| crystal | system | theory | remark | distance from the attacked Ga to the leaving O [Å] | distance from the attacked Ga to the molecule's N [Å] | distance from the molecule's N to the transferred H [Å] | distance from the leaving O to the transferred H [Å] |
|---|---|---|---|---|---|---|---|
| vitreous InGaZnO4 | reaction Ga-O + NH3 → Ga-NH2 + H-O of one molecule with one Ga-O bond, at one 1.85 Å bond picked for a low product, with the attacked Ga bonded to 5 O, and the leaving O to 1 Ga and 2 In at angles of 97° and 150° to the bond, with the molecule beside it, before it reacts | r2SCAN+rVV10 | a learned potential made the glass; other bonds change too | 1.85 | 3.09 | 1.02 | 4.80 |